Simulation summary

ZnHg₂CdS₄ (space group P3m1) | PET-OMAD-S (machine-learned potential) | lowest q = 0 optical phonon frequency ν_opt (minus sign if imaginary): 21.01 1/cm | mean κ_lat (T = 300 K): 1.393 W/(m·K) | in-plane (⊥ c) lattice thermal conductivity at 300 K: 1.619 W/(m·K) | c-axis lattice thermal conductivity at 300 K: 0.939 W/(m·K) | isotopically pure lattice thermal conductivity κ_pure at 300 K, averaged over x, y and z: 1.408 W/(m·K)
Cd2YSbO6 (space group R3) | MACE-MPA-0 (machine-learned potential) | lowest q = 0 optical phonon frequency ν_opt (minus sign if imaginary): 80.34 1/cm
ReMoB2 (space group Amm2) | HSEsol | lowest q = 0 optical phonon frequency ν_opt (minus sign if imaginary): 152.5 1/cm
CaCdSi (space group P63/mmc) | HISS | lowest q = 0 optical phonon frequency ν_opt (minus sign if imaginary): -60.59 1/cm
W₂VTi (space group F-43m) | PBEsol | lowest q = 0 optical phonon frequency ν_opt (minus sign if imaginary): 173.1 1/cm | EPC constant λ: 0.564 | electronic mean free path ℓ at 300 K: 4.519 nm
RuMo₂Ti (space group Immm) | PET-MAD-S 1.6 (machine-learned potential) | lowest q = 0 optical phonon frequency ν_opt (minus sign if imaginary): 120.9 1/cm
CH₄ (space group C2/c), under an applied pressure of 6 GPa | CHGNet 0.3.0+D3(BJ) (machine-learned potential) | lowest q = 0 optical phonon frequency ν_opt (minus sign if imaginary): 111.2 1/cm
Ga₂Se₂Te (space group R-3m), fixed Sb₂Se₂Te cell | r2SCAN+rVV10 | lowest q = 0 optical phonon frequency ν_opt (minus sign if imaginary): -105.4 1/cm
In3Al2GaN6 (space group C2/m) | PBEsol | lowest q = 0 optical phonon frequency ν_opt (minus sign if imaginary): 132.9 1/cm
ScSbO₄ (space group Cmmm) | PBEsol | lowest q = 0 optical phonon frequency ν_opt (minus sign if imaginary): 116.3 1/cm | one-third of the trace of the high-frequency dielectric tensor: 4.605 | mean κ_lat (T = 300 K): 29.38 W/(m·K) | isotopically pure lattice thermal conductivity κ_pure at 300 K, averaged over x, y and z: 29.53 W/(m·K) | polarization-averaged long-wavelength refractive index: 2.146
TiGeO₄ (space group P-42₁m) | PBEsol | lowest q = 0 optical phonon frequency ν_opt (minus sign if imaginary): 49.59 1/cm | mean κ_lat (T = 300 K): 6.356 W/(m·K) | in-plane (⊥ c) lattice thermal conductivity at 300 K: 6.941 W/(m·K) | c-axis lattice thermal conductivity at 300 K: 5.184 W/(m·K) | isotopically pure lattice thermal conductivity κ_pure at 300 K, averaged over x, y and z: 6.389 W/(m·K)
Pt₂YMgSi₂ (space group P-3m1) | PBEsol | lowest q = 0 optical phonon frequency ν_opt (minus sign if imaginary): 82.55 1/cm | phonon-limited basal-plane resistivity at 300 K: 17.39 micro-ohm cm | phonon-limited electrical resistivity ρc at 300 K: 53.16 micro-ohm cm | EPC constant λ: 0.617 | electronic mean free path ℓ at 300 K: 6.032 nm
Cd₃PbSeTe₃ (space group Pmm2) | r2SCAN | lowest q = 0 optical phonon frequency ν_opt (minus sign if imaginary): 21.88 1/cm | one-third of the trace of the high-frequency dielectric tensor: 7.396 | polarization-averaged long-wavelength refractive index: 2.720
LaAl2Si2 (space group P-3m1), +3% biaxial strain in the (0001) plane | PBEsol | lowest q = 0 optical phonon frequency ν_opt (minus sign if imaginary): 126.7 1/cm
VTiZrSi₆ (space group Cm) | PBEsol | lowest q = 0 optical phonon frequency ν_opt (minus sign if imaginary): 100.5 1/cm
InLiTe₂ (space group P-3m1), under an applied pressure of 4 GPa | LDA | lowest q = 0 optical phonon frequency ν_opt (minus sign if imaginary): 103.4 1/cm
Zn₃Se₂Te (space group C222) | r2SCAN | lowest q = 0 optical phonon frequency ν_opt (minus sign if imaginary): 60.30 1/cm | mean κ_lat (T = 300 K): 10.98 W/(m·K) | isotopically pure lattice thermal conductivity κ_pure at 300 K, averaged over x, y and z: 11.39 W/(m·K)
Al₅InN₄As₂ (space group R3), +2.4% equibiaxial strain in (0001) | r2SCAN | lowest q = 0 optical phonon frequency ν_opt (minus sign if imaginary): 86.88 1/cm | one-third of the trace of the high-frequency dielectric tensor: 6.416 | polarization-averaged long-wavelength refractive index: 2.533
gamma-Si₃N₄, +1% equibiaxial strain in (111) | PBEsol | lowest q = 0 optical phonon frequency ν_opt (minus sign if imaginary): 303.0 1/cm
wolframite-type VInO₄ (space group P2/c) | PBEsol | lowest q = 0 optical phonon frequency ν_opt (minus sign if imaginary): 87.91 1/cm | mean κ_lat (T = 300 K): 4.576 W/(m·K) | isotopically pure lattice thermal conductivity κ_pure at 300 K, averaged over x, y and z: 4.579 W/(m·K)
Na₂KCsTe₂ (space group P4mm), +2.4% equibiaxial strain in (110) | HSE06 | lowest q = 0 optical phonon frequency ν_opt (minus sign if imaginary): 43.86 1/cm
AlGa₂Sb₃ (space group I-4m2), +3.6% [100] uniaxial strain | PBEsol | lowest q = 0 optical phonon frequency ν_opt (minus sign if imaginary): 49.65 1/cm | mean κ_lat (T = 300 K): 27.64 W/(m·K) | in-plane (⊥ c) lattice thermal conductivity at 300 K: 29.20 W/(m·K) | isotopically pure lattice thermal conductivity κ_pure at 300 K, averaged over x, y and z: 28.17 W/(m·K)
SrBaAg₂Sb₂ (space group P-4m2) | HSE06 | lowest q = 0 optical phonon frequency ν_opt (minus sign if imaginary): -31.00 1/cm
PtSr₃O₄ (space group I4/mmm), fixed Ba₃PtO₄ cell | PBEsol | lowest q = 0 optical phonon frequency ν_opt (minus sign if imaginary): -113.9 1/cm
GaNi₂Pt (space group P4/mmm) | MACE-MPA-0 (machine-learned potential) | lowest q = 0 optical phonon frequency ν_opt (minus sign if imaginary): 107.6 1/cm
hexagonal-diamond Ge (space group P63/mmc), +1% uniaxial strain along [1-100] | Tersoff (force field) | lowest q = 0 optical phonon frequency ν_opt (minus sign if imaginary): 109.6 1/cm
ScCuSnS3 (space group P21/m) | r2SCAN | lowest q = 0 optical phonon frequency ν_opt (minus sign if imaginary): 51.12 1/cm | one-third of the trace of the high-frequency dielectric tensor: 9.944 | polarization-averaged long-wavelength refractive index: 3.153
CuLi₃Cl₄ (space group R3m) | LDA | lowest q = 0 optical phonon frequency ν_opt (minus sign if imaginary): 24.61 1/cm
rhombohedral Al₄C₃ (space group R-3m) | PBEsol | lowest q = 0 optical phonon frequency ν_opt (minus sign if imaginary): 167.9 1/cm | one-third of the trace of the high-frequency dielectric tensor: 8.094 | polarization-averaged long-wavelength refractive index: 2.845 | extraordinary minus ordinary refractive index: 0.241 [observed: refractive index = 2.7 (at 589 nm, single value)]
CoV₃Ta₂ (space group R-3m) | PBEsol | lowest q = 0 optical phonon frequency ν_opt (minus sign if imaginary): 137.8 1/cm
NiPt₄Co (space group P4/mmm), +2.25% [100] uniaxial strain | MACE-MPA-0 (machine-learned potential) | lowest q = 0 optical phonon frequency ν_opt (minus sign if imaginary): 64.21 1/cm
Cu₂SrO₂ (space group I4₁/amd) | r2SCAN+D4 | lowest q = 0 optical phonon frequency ν_opt (minus sign if imaginary): 56.07 1/cm | one-third of the trace of the high-frequency dielectric tensor: 5.588 | polarization-averaged long-wavelength refractive index: 2.364 | extraordinary minus ordinary refractive index: -0.071